| formula | space group | system | measured | theory | remark | result |
|---|---|---|---|---|---|---|
| Al4Zn3MgBa2 | P-4m2 | neutral zinc monovacancy (5-fold site), periodic cell with 30 atoms | - | DFT (PBEsol) | - | average DOS within approximately ±0.4 eV of the Fermi level 0.543 states/eV per atom |
| Zn6W | Fm-3m | chromium substitutional on tungsten, 1 of 4 replaced | - | HSE06 hybrid DFT | - | spin polarization near the Fermi level -50.23 %; maximum site-projected spin moment 3.516 Bohr magnetons |
| Pd6BaSb4 | P-6m2 | - | - | r2SCAN meta-GGA | - | average DOS within approximately ±0.4 eV of the Fermi level 0.465 states/eV per atom |
| ZrScSi | P4/nmm | - | - | SOGGA | - | average DOS within approximately ±0.2 eV of the Fermi level 0.791 states/eV per atom |
| TiGaF6 | R-3 | - | - | r2SCAN meta-GGA | - | spin polarization near the Fermi level 100 %; maximum site-projected spin moment 0.791 Bohr magnetons |
| In4IrCu | P4/mmm | - | - | PET-MAD-S 1.6 (machine-learned potential) | - | Voigt–Reuss–Hill shear modulus 27.87 GPa; isotropic Young's modulus in the Voigt–Reuss–Hill (VRH) scheme 75.67 GPa; IrIn2–CuIn2 mixing energy (Fm-3m endmembers as reference) -17.19 meV per atom; VRH Poisson's ratio 0.357; polycrystalline longitudinal elastic wave velocity v_l 3.667 km/s; transverse acoustic velocity v_T in polycrystalline form 1.727 km/s |
| AgH2SO5 | P-1 | neutral hydrogen monovacancy (site 1 of 2), periodic cell with 36 atoms | - | HSE06 hybrid DFT | - | calculated HOMO-LUMO energy gap ΔE_HL 1.762 eV; total spin magnetic moment of the cell 1 Bohr magnetons; maximum site-projected spin moment 0.580 Bohr magnetons |
| Al7Au2Sr3 | C2/m | indium substitutional on aluminum (7-fold site), 1 of 21 replaced | - | r2SCAN meta-GGA | - | average DOS within approximately ±0.4 eV of the Fermi level 0.392 states/eV per atom |
| Mn2IrPtSn2 | P-4m2 | - | - | DFT (PBEsol) | - | mean atomic volume 18.8 Å^3/atom |
| Al2Ta2Hf(101) | P4/mbm | t_film = 10.8 Å | - | BLYP | - | average DOS within approximately ±0.2 eV of the Fermi level 0.750 states/eV per atom |
| YNpSb2 | P4/mmm | - | - | DFT (PBEsol) | without LO-TO splitting | highest Γ-point phonon frequency 177 cm-1 |
| Ca2ScOsO6 | P21/c | (010) surface, 11.2 Å film | - | r2SCAN meta-GGA | not the ground state | calculated E_gap 0.81 eV |
| SnAu(001) | Pnma | t_film = 11.1 Å | bulk SnAu (B8_1, P63/mmc): band gap = 0 eV (a metal, no gap) | DFT (PBEsol) | - | calculated E_gap 0.00 eV |
| Ni4La2P3 | I-4m2 | neutral lanthanum interstitial, relative to the pure elements, supercell of 36 atoms | - | HSE06 hybrid DFT | doubtful: it includes the strain energy of another functional's geometry | defect formation energy 2.21 eV |
| AlCo2Ru | Fm-3m | - | - | HSE06 hybrid DFT | - | calculated E_gap 0.00 eV |
| PtZrGe | P63mc | gallium substitutional on germanium, 1 of 12 replaced | - | HSE06 hybrid DFT | - | substitution energy E_sub -0.22 eV |